DFT results

Y2Ni5Zn5 (Pmmm)
functional: r²SCAN
E_form: -0.36 eV atom⁻¹